According to r2SCAN, the recoil ejection of O from the surface of fluorinated bixbyite In2O3(111) with 3.4 bridging F per nm² (PKA: O, 3 O-In bonds to the surface, depth 0.63 Å below the highest atom, polar angle 25° from the outward normal, random unblocked azimuth, 1.78 nm² cell, 0 K) has a mean d_O-In to the surface prior to the kick of 2.13 Å, an initial Bader charge of the O recoil atom of -1.21 e and a pre-recoil average Bader net charge of the indium atoms bonded to it of 1.93 e.